{"formula": "Cs₂H₆TeO₆Cl₂", "sg": "P2₁/c", "xc": "DFT (r2SCAN)", "remark": "without LO-TO splitting", "maximum zone-center phonon frequency (no LO-TO splitting) [cm-1]": 3478}
{"formula": "SnZnCu₂Te₃Se", "sg": "Cm", "xc": "r2SCAN + spin-orbit coupling", "remark": "The undoped crystal's own electrons and holes change the coefficient by 10 μV/K or more up to 10²⁰ per cm³ at 300 K, up to 10²⁰ at 600 K and up to 10²⁰ at 900 K, and the second set's often at heavier doping and lower temperature too. Those values, of which some even have their sign reversed, hang on the overlap, and on giving electrons and holes the same relaxation time. r2SCAN can close a real gap. HSE06 gives these bands a gap of 0.27 eV", "electrical conductivity divided by relaxation time (undoped, third-best conducting axis, 300 K) [×10¹⁸ per Ω m s]": 3.7, "electrical conductivity divided by relaxation time (undoped, third-best conducting axis, 600 K) [×10¹⁸ per Ω m s]": 5.2, "electrical conductivity divided by relaxation time (undoped, third-best conducting axis, 900 K) [×10¹⁸ per Ω m s]": 7.4}
{"formula": "PtCuTeO₆", "sg": "C2/c", "case": "at T = 300 K", "xc": "DFT (r2SCAN)", "median speed of the phonons responsible for heat conduction along the hardest heat-flow direction [km s⁻¹]": 1.4, "κ-weighted median phonon lifetime for transport along the least conductive direction [ps]": 15}
{"formula": "weberite calcium pyroantimonate", "case": "at T = 300 K", "xc": "DFT (r2SCAN)", "a-axis lattice thermal conductivity of a single 100 nm grain [W/(m K)]": 2.4, "κ_L along b in a single 100 nm grain [W/(m K)]": 2.6, "κ_L ∥ c (within one 100 nm grain) [W/(m K)]": 2.1}
{"formula": "ZnBaOTe", "sg": "P6₃mc", "case": "at T = 300 K", "xc": "r2SCAN+rVV10", "a-axis lattice thermal conductivity of a single 100 nm grain [W/(m K)]": 3.8, "κ_L along b in a single 100 nm grain [W/(m K)]": 3.8, "κ_L ∥ c (within one 100 nm grain) [W/(m K)]": 1.9}
{"formula": "cadmium beryllium selenide (CdBeSe₂)", "sg": "Pmn2₁", "xc": "DFT (r2SCAN)", "maximum polar LO phonon wavenumber [cm-1]": 519}
{"formula": "SrAg2", "sg": "Imma", "xc": "DFT (r2SCAN)", "a-axis plasma energy [eV]": 5.0, "plasma frequency along the b axis [eV]": 4.1, "plasma energy along the c axis [eV]": 4.5}
{"formula": "lanthanum tin sulfide (La₂SnS₅)", "sg": "Pbam", "case": "at T = 600 K", "xc": "DFT (r2SCAN)", "median heat-carrier MFP [nm]": 6.0, "thermal-conductivity-weighted median phonon group velocity [km s⁻¹]": 2.3, "median phonon lifetime (heat-carrying modes) [ps]": 2.3}